Mo$_{4}$MgCa$_{3}$O$_{16}$ [C2] by MS2 (remark: doubtful: it includes the strain energy of another functional's geometry) → energy of mixing from MgMoO4 and CaMoO4 in the P2/c structure 36.96 meV/atom
Mo$_{4}$Mg$_{3}$CaO$_{16}$ [C2] by GGA-PBEsol → energy of mixing from MgMoO4 and CaMoO4 in the P2/c structure 19.78 meV/atom